First-principles data

With HSE06, we obtain for Nb5Ag in Cmmm (uniaxial [100] strain of -3%) a volume of 17.6 Å3/atom.
With AM05, we obtain for ZrRu6P4 in P-6m2 a volume of 13.4 Å3/atom.